Computed values

Q: What does r²SCAN+rVV10 give for RhF₄ (#65)?
A: The energy above the ground-state hull is 63 meV atom⁻¹, the atomisation energy per atom is 3.48 eV per atom and the mass density is 4.84 g cm⁻³.